First-principles data

isolated neutral Ne–Co atom pair, lowest electronic state found, relative to the separate atoms by scalar-relativistic r2SCAN (remark: not checked against measurements) => interaction energy (0.15 Å apart) 9276.2 eV, interaction energy (0.2 Å apart) 5265.0 eV, interaction energy (0.25 Å apart) 3295.4 eV, interaction energy (0.3 Å apart) 2223.2 eV, interaction energy (0.35 Å apart) 1525.1 eV, interaction energy (0.4 Å apart) 1044.1 eV
Ir(111) with 8.8 O/nm² on the terrace, etch step *IrO + *O → IrO2(g) (the Ir is an adatom, and takes O from the terrace), 1.02 nm² cell by RPBE//r2SCAN+rVV10 (remark: not checked against measurements; a structure isn't fully relaxed; the open-shell product is less sure) => desorption energy of the gaseous product 1.86 eV
bare α-Al2O3(0001), surface Al atom (bonded to H and 3 O; 0.3 Å above the adsorbate-free surface's top heavy atom) beside intact adsorbed trisilylamine, coverage 0.73 per nm² by PBEsol ΔSCF on r2SCAN+rVV10 geometries (remark: its lab check passed, but had no case like this; at best metastable, as a reacted form is lower) => core-level Al 2p3/2 binding-energy shift (relative to the substrate's own line) -0.32 eV
Zn and V co-doped wurtzite AlN (25% and 12.5% of cation sites, respectively), stress-free, one quasi-random Al30Zn12V6N48 cell, uniform polarization reversal through the layered hexagonal structure by r2SCAN+rVV10 (remark: this method missed its lab check; real films switch at far lower fields) => intrinsic coercive field from the path's steepest slope (forward) 22.8 MV/cm, intrinsic coercive field from the path's steepest slope (backward) 22.9 MV/cm
alpha-quartz SiO$_2$, fluorine in an interstitial position (F$_{i}$) by G0W0 from r2SCAN + r2SCAN relaxation energies (remark: a lower state may be missing; the guest may have taken a host atom's site; the host's gap may be too narrow; the carriers probably lie mostly on the host's atoms; not converged with the cell's size; not checked against measurements) => transition level above valence band (+1/0) 2.51 eV
single Cl-for-O substitution in an amorphous InGaZnO$_4$ model obtained by cooling at 270 K ps⁻¹, at an O site originally bonded to Zn at 1.87 Å, Zn at 1.98 Å, In at 2.08 Å, In at 2.22 Å by HISS (remark: a learned potential made the glass; not checked against measurements; one site in one model; includes a lasting rearrangement of the glass) => reaction energy of filling the O vacancy (negative if favourable) (from ½Cl2, charge 0 when empty and +1 when filled, Fermi level at the conduction band minimum) -2.20 eV, reaction energy of filling the O vacancy (negative if favourable) (from ½Cl2, charge +2 when empty and +1 when filled, Fermi level at the conduction band minimum) -3.68 eV
a-InGaZnO (In:Ga:Zn = 5:1:6), O atom (bonded to 4 In; 3.07 Å from the defect) at interstitial H (charge -1; as a hydroxyl; nearest metals In at 2.2 Å, Zn at 2.4 Å, Zn at 2.5 Å, In at 2.5 Å and In at 2.9 Å) by r2SCAN (remark: not checked against measurements; a learned potential made the glass; metals trap two of the electrons, and in HSE06 such forms are almost never as stable as charge +1; includes a lasting rearrangement of the glass; without the cell's charged background, about 0.2 eV higher per unit of positive charge; with the core hole its sign may differ) => initial-state O 1s binding-energy shift (relative to its element's mean in the defect-free film) 0.07 eV, initial-state O 1s binding-energy shift (relative to the same atom without the defect) -0.05 eV
(001)-(2×1) surface of Si, clean away from the reaction site, reaction GeH3* → GeH2* + H* (decomposition of an adsorbed fragment; the group's H moves to a surface Si atom that is bonded to its site, and its Ge atom bonds to a surface Si atom that is bonded to its site) at neighbouring atoms of two dimers in one row (Si-GeH3 and Si-H), 2.36 nm² cell by rev-vdW-DF2//r2SCAN+rVV10 (remark: r2SCAN+rVV10 missed its lab check on barriers; a state with two lone dangling bonds may have a lower, spin-polarized form; the path was followed in a higher electronic state) => activation barrier 0.26 eV, reverse barrier 0.51 eV
a-Ta$_2$O$_5$ with an OH site density of 4.7 sites/nm², reaction O-H* + Mo(C6H6)2 → O-Mo(C6H6)(C6H6·H)*, 1.27 nm² cell by rev-vdW-DF2//r2SCAN+rVV10 (remark: r2SCAN+rVV10 missed its lab check on barriers; a lower path may exist; one patch of a glass that a learned potential made; the slab has a lower form) => activation barrier (from the adsorbed state) 1.10 eV
gas-phase ligand exchange SiH3N(CH3)2 + Al(N(CH3)2)3 → SiH2(N(CH3)2)2 + AlH(N(CH3)2)2 by transition-state theory with Eckart tunneling on PW6B95-D3(BJ)//ωB97X-D3(BJ) (remark: not checked against measurements; a lower saddle may exist; overstated, as the saddle lies below the reactants) => log10 of the rate constant in cm³ molecule⁻¹ s⁻¹ (100 °C, high-pressure limit) -16.0, log10 of the rate constant in cm³ molecule⁻¹ s⁻¹ (200 °C, high-pressure limit) -16.2, log10 of the rate constant in cm³ molecule⁻¹ s⁻¹ (300 °C, high-pressure limit) -16.4, log10 of the rate constant in cm³ molecule⁻¹ s⁻¹ (400 °C, high-pressure limit) -16.4
the reaction CCCCC* → CCC* + C2* on Si-terminated TaSi2(10-12) by harmonic transition-state theory on RPBE//rev-vdW-DF2 (remark: the surface itself rearranges) => log10 of the forward rate constant in s⁻¹ (200 °C) 3.3, log10 of the forward rate constant in s⁻¹ (300 °C) 5.1, log10 of the forward rate constant in s⁻¹ (400 °C) 6.4, log10 of the backward rate constant in s⁻¹ (300 °C, per site at unit coverages) 1.7
gaseous MoO2(NH2)2, name: diamidodioxomolybdenum by r2SCAN-D4//ωB97X-D3(BJ) (remark: not checked against measurements) => vertical ionization energy 9.41 eV, adiabatic ionization energy 9.33 eV, adiabatic electron affinity 0.89 eV, anion vertical detachment energy 1.92 eV
Cu native-oxide surrogate, Cu$_2$O(100) with 5.6 bridging OH per square nanometer, reaction O-H* + HfI4 → O-HfI3* + HI, 1.43 nm² cell by r2SCAN+rVV10 => Bader charge of the reacting H atom at the transition state 0.15 e, Bader charge of the reacting Hf atom at the transition state 2.35 e, Bader charge of the reacting I atom at the transition state -0.19 e
amorphous In-Ga-Zn oxide (In:Ga:Zn = 1:1:2), Zn atom (bonded to 4 O; 2.91 Å from the defect) at interstitial H (charge -1; as a hydroxyl; nearest metals Zn at 2.3 Å, Zn at 2.5 Å, Zn at 2.6 Å, In at 2.9 Å and Zn at 2.9 Å) by r2SCAN (remark: not checked against measurements; a learned potential made the glass; it may ionize in a larger cell; metals trap two of the electrons, and in HSE06 such forms are almost never as stable as charge +1; includes a lasting rearrangement of the glass; without the cell's charged background, about 0.2 eV higher per unit of positive charge; with the core hole its sign may differ) => initial-state Zn 1s binding-energy shift (relative to its element's mean in the defect-free film) -0.07 eV, initial-state Zn 1s binding-energy shift (relative to the same atom without the defect) -0.01 eV
wurtzite ZnO, indium–vacancy defect pair (In$_{Zn}$–Vac$_{Zn}$), charge 0, spin 1/2, about C1 symmetry, nucleus: Zn with 4 O at 1.96 to 1.98 Å, 4.8 Å from the atom with the most spin by DD-PBE0 on HSE06 geometries => quadrupole coupling eQVzz/h of ⁶⁷Zn -2.59 MHz, net spin on the atom (in its Voronoi cell) 0.001 electrons
atomic F adsorbed on InP(100)-(2×2), ending in P dimers with one H each, coverage 0.72 per nm² by r2SCAN+rVV10 (remark: a bond of the surface opens) => shortest bond from adsorbate F to surface In 2.18 Å
CH$_3$I* on the N-terminated ε-TaN(10-11) surface by r2SCAN+rVV10//rev-vdW-DF2 (remark: the same calculation in rev-vdW-DF2 missed its lab check on binding energies) => harmonic free energy of adsorption at 10 Pa (200 °C) -0.51 eV, harmonic free energy of adsorption at 10 Pa (300 °C) -0.28 eV, harmonic free energy of adsorption at 10 Pa (400 °C) -0.06 eV
Co(NH$_3$)$_5$(OH)²⁺ (aq), octahedral, singlet by ωB97M-V/SMD//B3LYP-D4 with no outer waters => HOMO energy -9.996 eV, LUMO energy (may be a diffuse state) 0.662 eV, continuum solvation energy -903.9 kJ/mol, dipole moment (about the center of mass) 9.25 D
monoclinic Ga$_2$O$_3$, titanium–vacancy defect pair (Ti$_{Ga}$–Vac$_{Ga}$), charge 0, spin 1, on the Ga site with 4 O at a mean 1.84 Å and the Ga site with 4 O at a mean 1.84 Å, about C2h symmetry, nucleus: Ti with 6 O at 1.96 to 1.97 Å, part of the defect, 3.71 Å from the atom with the most spin by HSE06 (remark: transition-metal guests' couplings missed their lab check) => isotropic ⁴⁷Ti hyperfine coupling a 0.07 MHz, axial ⁴⁷Ti hyperfine coupling b (A∥ = a + 2b) -0.09 MHz
diamond-cubic Ge, boron–fluorine defect pair (B$_{Ge}$–F$_{i}$), in its lowest form at each charge by DD-r2SCAN (remark: the pair may not be bound) => transition level above valence band (0/-2) 0.56 eV, pressure coefficient of the transition level's height above the valence band (0/-2) -34 meV/GPa, pressure coefficient of the transition level's depth below the conduction band (0/-2) 83 meV/GPa
clean GaN(10-10), strained by +3.0% in its plane, neutral Si atom on Ga's site, 1.40 nm² cell by r2SCAN+rVV10 => mean length of the Si atom's bonds to the host (in the top atomic layer) 1.80 Å, mean length of the Si atom's bonds to the host (in the second atomic layer) 1.79 Å, mean length of the Si atom's bonds to the host (in the third atomic layer) 1.80 Å, mean length of the Si atom's bonds to the host (in the fourth atomic layer) 1.79 Å, mean length of the Si atom's bonds to the host (in the sixth atomic layer) 1.80 Å
Bi-doped 4H-SiC (P6₃mc, 1.0×10²¹ cm⁻³, 2.08% of Si sites substituted), periodic array of neutral dopants, site beside 4 C (quasi-cubic), at the undoped r2SCAN lattice, site symmetry 3m, no spin-orbit coupling by r2SCAN (remark: not checked against measurements; another form is close in energy, and other methods may prefer it; its carriers are neither clearly free nor bound) => mean energy of the minority-spin Bi s level in the conduction band (above the valence band edge) 2.66 eV, bottom of the minority-spin Bi s level in the conduction band (above the valence band edge) 2.29 eV, top of the minority-spin Bi s level in the conduction band (above the valence band edge) 2.87 eV, filling of the minority-spin Bi s level in the conduction band 37 %, share on Bi of the minority-spin Bi s level in the conduction band 29 %
bare C54-TiSi2(001), surface Ti atom (bonded to 8 Si, and to N of the adsorbate; 0.1 Å above the adsorbate-free surface's top heavy atom) beside intact adsorbed SiMe2(NMe2)2, coverage 0.64 per nm² by r2SCAN+rVV10 (remark: the thin slab distorts; the surface is metastable, as it has a lower form) => shortest bond length Ti-Si 2.57 Å, longest bond length Ti-Si 2.98 Å, bond length Ti-N (to the adsorbate) 2.47 Å
the third transition state in the aqueous cleavage of the Si-O bond of Si(OSiH3)2F-OSiH3 (a cluster model of SiO2) by NH2O⁻, 3 further explicit waters, etchant at 1 mol/L, associative path; at this point: Si-O breaks by B3LYP-D4/C-PCM => Si-O distance (bond to the leaving group) 2.720 Å, magnitude of the imaginary frequency 72 cm-1
the gas-phase reaction Ru(chd)(CO)2 + Si(CH3)(OSiH3)3 → Ru(Si(OSiH3)3)(CH3)(chd)(CO)2, second reactant: a molecular model of a methyl; surface modeled: a low-k organosilicate; chd: 1,3-cyclohexadiene by r2SCAN-D4//ωB97X-D3(BJ) (remark: not checked against measurements) => reaction enthalpy at 298 K -1.5 kJ/mol
reaction ZrF(OH)$_2$(g) → Zr(OH)$_2$(g) + F(g) by r2SCAN-D4//ωB97X-D3(BJ) (remark: not checked against measurements; a ground state's spin is unsure) => bond dissociation energy at 0 K 6.94 eV
gas-phase dissociative ionization e⁻ + HfCpBr → HfBr⁺ + Cp + 2 e⁻ by ωB97M-V//ωB97X-D3(BJ) (remark: not checked against measurements; a ground state's spin is unsure; spin-contaminated) => thermochemical threshold energy at 0 K 11.61 eV
an isolated pair of neutral Li and Tc atoms, lowest electronic state found, relative to the separate atoms by scalar-relativistic r2SCAN (remark: not checked against measurements; r2SCAN's free Tc atom has a configuration that isn't the lowest in CCSD(T)) => interaction energy (0.6 Å apart) 170.4 eV, interaction energy (0.7 Å apart) 102.7 eV, interaction energy (0.8 Å apart) 63.55 eV, interaction energy (0.9 Å apart) 39.54 eV, interaction energy (1 Å apart) 24.59 eV, interaction energy (1.1 Å apart) 15.38 eV
amorphous In-Zn oxide (In:Zn = 1:5), Zn atom (bonded to 4 O; 2.36 Å from the defect) at interstitial H (charge -1; as H on metal; nearest metals Zn at 1.6 Å, Zn at 1.9 Å, Zn at 2.4 Å, Zn at 2.4 Å and Zn at 2.9 Å) by HSE06 on r2SCAN geometries (remark: such values missed their lab check; a learned potential made the glass; usually not the lowest form at this charge) => quadrupole coupling C_Q of ⁶⁷Zn 23.9 MHz
hexagonal indium nitride InN in P6$_3$mc, 90° 1/3⟨1-100⟩ partial dislocation on the basal plane, Burgers vector 1/3⟨1-100⟩, line along ⟨11-20⟩, glide plane (0001), lowest core structure found, dipole array with cores 12 Å apart by LAK on r2SCAN geometries (remark: not checked against measurements; the cell has little or no gap, so it may not be converged; a split core, whose energy depends on the cell) => line energy (core, elastic and stacking fault parts, mean of the In and N cores) 0.791 eV/Å
COOH adsorbate on NiSi$_2$(111), Si-terminated by optB88-vdW//rev-vdW-DF2 (remark: the same calculation in rev-vdW-DF2 missed its lab check) => formation energy (against H2O(g), CH4(g) and H2(g)) 1.57 eV
gas-phase dissociative ionization e⁻ + GeCl3(OPh) → GeCl3⁺ + OPh + 2 e⁻ by B2GP-PLYP-D3(BJ)//ωB97X-D3(BJ) (remark: not checked against measurements; spin-contaminated) => thermochemical threshold energy at 0 K 11.57 eV